According to r2SCAN+rVV10 with HSE06 band edges, Fe(110)/β-silicon nitride-structured Si3N4(0001) has an electron barrier of 3.61 eV.
At the r2SCAN+rVV10 level, a Fm-3m Ca(110)/Fd-3m MgSc2S4(110) stack (remark: this method failed a lab check: work of separation) shows a work of separation of 1.44 J/m².
At the r2SCAN+rVV10 with HSE06 band edges level, Pca21 HfO2(100) on Pmc21 ScAlN2(010) [wurtzite (10-10)] shows a valence offset (film less substrate) of -2.39 eV and a conduction offset (film less substrate) of -0.56 eV.
At the r2SCAN+rVV10 level, a Fm-3m Ag(100)/Fddd RuGa2(111) stack (remark: this method failed a lab check: work of separation) shows a work of separation of 2.11 J/m².
At the r2SCAN+rVV10 with HSE06 band edges level, the Pt(111)/1L InSe junction (remark: this method failed a lab check: a barrier's change between two contacts, against spectra) shows an electron barrier of 0.645 eV and a hole barrier of 1.767 eV.
At the r2SCAN+rVV10 level, a P63/mmc BN(0001)/I41/amd HfSiO4(101) stack shows a work of separation of 0.59 J/m², a shortest distance across of 2.57 Å and an interface dipole of -0.81 eV.
According to r2SCAN with HSE06 band edges, a Co2Si/Si(111) Schottky contact, with segregated Y (remark: this method failed its lab check) has an electron barrier of 0.09 eV and a hole barrier of 1.03 eV.
At the r2SCAN meta-GGA level, a Ti5Si3/Si(111) Schottky contact, with segregated C shows an interface energy of 0.40 J/m².
At the dielectric-dependent PBE0 level, amorphous AlO0.6N0.6 on top of Ge (remark: a learned potential made the glass; this method failed its lab check) shows a calculated insulator gap of 4.699 eV.
At the r2SCAN with hybrid band edges level, amorphous Be0.9La0.1O1.05 on GaN (remark: a learned potential made the glass; this method failed a lab check: barrier for electrons) shows an electron barrier of 2.615 eV.
At the r2SCAN+rVV10 level, a Fm-3m SrF2(110)/R-3c RhF3(10-14) stack shows a work of separation of 1.63 J/m², a shortest distance across of 1.96 Å and an interface dipole of -2.21 eV.
According to r2SCAN+rVV10, an I4/mcm TiSb2(110)/P6/mmm BaAg5(10-10) stack has a work of separation of 1.75 J/m², a shortest distance across of 2.74 Å and a contact potential of 0.76 eV.
According to r2SCAN+rVV10, a R-3c Al2O3(0001)/R-3m Sb2Te3(0001) stack has a work of separation of 0.37 J/m², a shortest distance across of 2.95 Å and an interface dipole of 0.79 eV.
According to r2SCAN+rVV10 with HSE06 band edges, Cu(001)/BAs(110) has an electron barrier of 1.44 eV.
According to a dielectric-dependent hybrid + SOC, SrZrxHf1−xO3 (x = 0.25)/SrSnO3, (001) orientation, at the in-plane lattice constant of SrSnO3 (remark: this method failed a lab check: barrier for electrons) has an electron barrier from the first layer into the second of -2.090 eV.
According to r2SCAN+rVV10, a Fd-3m Si(110)/Ia-3 Gd2O3(110) stack has a work of separation of 2.04 J/m², a shortest distance across of 1.71 Å and an interface dipole of 3.53 eV.
At the r2SCAN with HSE06 band edges level, a VCoSi/BeTe(001) Schottky contact (remark: this method failed its lab check) shows an electron barrier of 2.21 eV and a hole barrier of 0.19 eV.
According to r2SCAN+rVV10, Pt(111) on GeO2(110) (rutile structure) (remark: this method failed a lab check: a work of adhesion's change between two substrates) has a work of separation of 0.83 J/m², a work of adhesion (at most twice the metal's surface energy) of 0.83 J/m² and a contact angle of 127 degrees.
According to r2SCAN+rVV10, Al(001) on NbN(001) (rock salt structure) has a spacing of 2.31 Å.
According to r2SCAN+rVV10, TiN(001) on YTaO4(−111) (M′-fergusonite structure) (remark: this method failed a lab check: a work of adhesion's change between two substrates) has a work of separation of 1.29 J/m², a work of adhesion (at most twice the metal's surface energy) of 1.29 J/m² and a contact angle of 106 degrees.
At the r2SCAN+rVV10 with HSE06 band edges level, P21/c La2Si2O7(011)/P-4m2 AlGaAs2(112) [zincblende (110)] shows a valence offset (film less substrate) of -2.67 eV and a conduction offset (film less substrate) of 2.53 eV.
At the r2SCAN+rVV10 with HSE06 band edges level, the 2D heterostructure GaSe/HfS2 (remark: this method failed a lab check: barrier for holes) shows a hole barrier from the lower sheet into the upper of -0.533 eV.
At the r2SCAN+rVV10 with HSE06 band edges level, F-43m CdTe(100)/C2/c Y2SiO5(10-1) shows a valence offset (film less substrate) of 3.10 eV and a conduction offset (film less substrate) of -2.17 eV.
According to r2SCAN+rVV10, Y(0001) on B-ended TiB2(0001) (aluminium diboride structure) has a work of separation of 5.10 J/m², a work of adhesion (at most twice the metal's surface energy) of 2.42 J/m², a contact angle of 0 degrees and a spacing of 1.95 Å.
At the r2SCAN with HSE06 band edges level, a Ti/AlP(001) Schottky contact (remark: this method failed a lab check: a barrier's change between two contacts on one III–V crystal; this method failed a lab check: a barrier's change between two nitrides or other such compounds on Si or Ge) shows an electron barrier of 0.42 eV and a hole barrier of 1.83 eV.
At the r2SCAN+rVV10 level, a P6/mmm LaGa2(10-11)/I4/m Ti5Se4(110) stack shows a work of separation of 1.14 J/m², a shortest distance across of 2.77 Å and a contact potential of 0.07 eV.
According to r2SCAN+rVV10, a P-62m Pd2Si(11-21)/I-42d CuAlTe2(110) stack (remark: this method failed a lab check: work of separation) has a work of separation of 1.18 J/m².
At the r2SCAN+rVV10 level, P63/mmc Cr2AlC(10-10) on R-3m SrCN2(11-20) (remark: this method failed a lab check: work of separation) shows a work of separation of 0.76 J/m².
At the r2SCAN meta-GGA level, a Zn/4H-SiC(0001) Schottky contact shows an interface energy of 1.65 J/m².
According to r2SCAN+rVV10 with HSE06 band edges, Pt(001)/Nb2O5(110) has an electron barrier of 1.59 eV.
According to HSE06 hybrid DFT, C49-TiSi2(010)/Si(001):Pt_Ti, interface site (1.69×10¹⁴ per cm²) (remark: another sort of site lies lower; the contact is strongly strained; an idealized interface; the same calculation in r2SCAN failed its lab check) has a segregation energy (from the interior of C49-TiSi2) of -2.54 eV.
According to r2SCAN+rVV10 with HSE06 band edges, Fm-3m HfO2(111) on P63/m Ca5P3O12F(0001) has a valence offset (film less substrate) of 0.76 eV and a conduction offset (film less substrate) of -1.35 eV.